DFT results

Crystal  Space group  Case  Method  Isomer shift (IS) at the Sn site relative to CaSnO3 or SnO2 [mm/s]  tin quadrupole splitting Δ [mm/s]  EFG tensor eigenvalue Vzz for Sn [×10²¹ V/m²]  Electric field gradient asymmetry η at the tin nucleus
La5Al2Sn  I4/mcm  119Sn Mössbauer spectrum  DFT-r2SCAN  1.81  0.38  -4.53  0.00
intermetallic Sc2Ir5Sn  Pbam  119Sn Mössbauer spectroscopy  DFT-r2SCAN  1.28  0.51  -6.14  0.22
intermetallic Cu2HfSn  P6_3/mmc  119Sn Mössbauer spectroscopy  DFT-r2SCAN  1.35  0.28  -3.39  0.00
intermetallic YScPd4Sn2  R-3m  119Sn Mössbauer spectroscopy  DFT-r2SCAN  1.50  -0.43  5.22  0.00
Sc2Pt3Sn  P-3m1  119Sn Mössbauer spectrum  DFT-r2SCAN  1.53  0.05  -0.61  0.00
intermetallic SrMg2Zn2Sn2  R-3m  119Sn Mössbauer spectroscopy  DFT-r2SCAN  1.98  0.44  -5.28  0.00
calcium rhodium tin silicide (CaRh3SnSi)  P-6m2  119Sn Mössbauer spectroscopy  DFT-r2SCAN  1.67  0.95  -11.5  0.00
Ga4SnS7  Pc  119Sn Mössbauer spectrum  DFT-r2SCAN  3.53  1.30  -15.0  0.52
intermetallic Mg5Ag4Sn  P4/mmm  119Sn Mössbauer spectroscopy  DFT-r2SCAN  2.50  0.46  -5.53  0.00
La4S2SeSn  P2/m  119Sn Mössbauer spectroscopy  r2SCAN+rVV10  2.02  -0.08  0.97  0.49
intermetallic Ru2AlSn  P4/mmm  119Sn Mössbauer spectroscopy  DFT-r2SCAN  1.09  0.15  -1.83  0.00
lithium indium tin oxide (LiInSnO4)  Imma  119Sn Mössbauer spectroscopy  DFT-r2SCAN  0.28  0.61  -6.46  0.97